Formula, Symmetry, Theory, Lowest zone-centre optic mode frequency (negative when imaginary) [cm-1], Direction-averaged optical dielectric constant, Direction-averaged n(0), n_e − n_o
TiSiO4 (titanium orthosilicate), I-4, GGA-PBEsol, 20.05, 2.598, 1.612, 0.000